Calculated properties

Task: estimate the PBEsol result for trigonal NiLaO6I (P312).
Answer: wavenumber of the lowest-lying optical phonon at the Brillouin zone centre (negative if imaginary) 120.0 cm⁻¹